Simulation summary

- elementary step Ir(CH$_{2}$CHCH$_{2}$)$_{2}$(CH$_{2}$CCH$_{2}$)* + * → Ir(CH$_{2}$CHCH$_{2}$)$_{2}$* + CH$_{2}$CCH$_{2}$* on Ir(211): harmonic transition-state theory on RPBE//rev-vdW-DF2 log10 of the forward rate constant in s⁻¹ (200 °C) 13.0, log10 of the forward rate constant in s⁻¹ (300 °C) 13.1, log10 of the forward rate constant in s⁻¹ (400 °C) 13.1, log10 of the backward rate constant in s⁻¹ (300 °C, per site at unit coverages) 7.0
- β-Si$_{3}$N$_{4}$(0001) surface with 6.0 NH$_{2}$/nm² and 6.0 NH/nm², reaction N-MoF5* + NH3 → N-MoF4(NH2)* + HF (co-reactant's ligand exchange; following N-H* + MoF6 → N-MoF5* + HF; the grafted Mo is bonded to one N of the surface; one surface proton has also moved), in-plane supercell area 1.50 nm²: HSE06-D3(BJ)//r2SCAN+rVV10 (remark: not checked against measurements) adsorption energy before reaction (negative if bound) -0.49 eV, reaction energy (from the separated reactants to the separated products) 0.51 eV, reaction energy (from the separated reactants to the separated products, at the best site found) 0.46 eV, reaction energy (from the separated reactants to the adsorbed products, before desorption) 0.00 eV, desorption energy of the gaseous product 0.51 eV
- the gas-phase dissociative electron attachment e⁻ + PCl2(NHMe) → PCl2 + NHMe⁻: PBE0-D3(BJ)//ωB97X-D3(BJ) (remark: not checked against measurements) thermochemical threshold energy at 0 K 2.91 eV
- low-density amorphous InGaZnO$_{4}$ (5.24 g/cm³) with one O atom replaced by Cl, averaged across sites, E$_{F}$ at the CBM, relative to half the Cl$_{2}$ and half the O$_{2}$ energies: HSE06 (relaxed in HSE06) (remark: a learned potential made the glass; not checked against measurements) formation energy (charge +1) 1.62 eV
- zinc telluride, Cr incorporated on the Zn sublattice: HSE06 (remark: this method missed its lab check on levels) zero phonon line (hole capture at charge -1) 1.27 eV, relaxation energy (hole capture at charge -1) 0.13 eV, emission peak if radiative (hole capture at charge -1) 1.14 eV, emission width at 300 K (hole capture at charge -1) 0.19 eV
- 4H-silicon carbide [P6$_{3}$mc], complex formed by F incorporated on the C sublattice and P incorporated on the Si sublattice, 4H polytype, charge +1, spin 1/2, on the hexagonal site of Si and the quasi-cubic site of C, about C1 symmetry, nucleus: Si with 4 C at 1.88 to 1.91 Å, 3.09 Å from the atom with the most spin: r2SCAN on HSE06 geometries (remark: the isotropic part lacks core polarization) isotropic ²⁹Si hyperfine coupling a -21.9 MHz, axial ²⁹Si hyperfine coupling b (A∥ = a + 2b) -2.24 MHz
- N dangling bond (backed by two Ga and one Al) with S in place of the N near the interface of Al2O3 on Al0.25Ga0.75N(0001), Al$_{2}$O$_{3}$/Al$_{0.25}$Ga$_{0.75}$N interface 2, nitrogen-polar (000$\bar{1}$) orientation of the Al$_{0.25}$Ga$_{0.75}$N, 1.3 Å into the Al$_{0.25}$Ga$_{0.75}$N: r2SCAN (remark: one site in one model; not checked against measurements) passivation reaction energy (negative if exothermic) exchanging atoms with orthorhombic S8 and N2 molecules (Fermi level at mid-gap of Al0.25Ga0.75N) -1.28 eV
- clean TiN(100), reaction [C4H7O]* + MoCl5 → Cl* + [C4H7O]MoCl4* at a full inhibitor layer of butanal (bound by butanal → C4H7O* + ½ H2; 5.6 per nm²), less one molecule per cell,, 10 Pa gas pressure, 1.78 nm² cell: transition-state theory on rev-vdW-DF2//r2SCAN+rVV10 (remark: not checked against measurements; an upper limit; with estimated vibrations) log10 of the reaction probability per collision (400 °C) -0.1
- the gas-phase reaction GaI3 + H2O → GaI2(OH) + HI: PBE0-D3(BJ) (remark: not checked against measurements) reaction enthalpy at 298 K 75.5 kJ/mol, reaction entropy at 298 K and 1 bar 13 J/(mol K)
- Li and Hf co-doped wurtzite AlN (4.17% and 8.33% of cation sites, respectively), no applied stress, one SQS realization with cell contents Al$_{42}$Hf$_{4}$Li$_{2}$N$_{48}$: LDA (remark: not checked against measurements) lattice constant a 3.135 Å, lattice constant c 4.962 Å
- isolated neutral Si–Cr atom pair, lowest-energy electronic solution found, vs. two non-interacting atoms: scalar-relativistic CCSD(T) (remark: not checked against measurements) interaction energy (1.1 Å apart) 39.79 eV, interaction energy (1.2 Å apart) 25.06 eV, interaction energy (1.3 Å apart) 15.78 eV, interaction energy (1.4 Å apart) 9.849 eV, interaction energy (1.5 Å apart) 5.946 eV, interaction energy (1.6 Å apart) 3.327 eV
- full-Heusler InNi$_{2}$Sc, r2SCAN-relaxed structure: PBEsol + Boltzmann transport with a constant mean free path (remark: not checked against measurements) transverse orbital magnetoresistance Δρ/ρ (averaged over three axes, with field times mean free path at 100 T nm) 0.85 %, transverse orbital magnetoresistance Δρ/ρ (averaged over three axes, with field times mean free path at 1000 T nm) 27 %, longitudinal orbital magnetoresistance Δρ/ρ (averaged over three axes, with field times mean free path at 100 T nm) 0.29 %, longitudinal orbital magnetoresistance Δρ/ρ (averaged over three axes, with field times mean free path at 1000 T nm) 7.9 %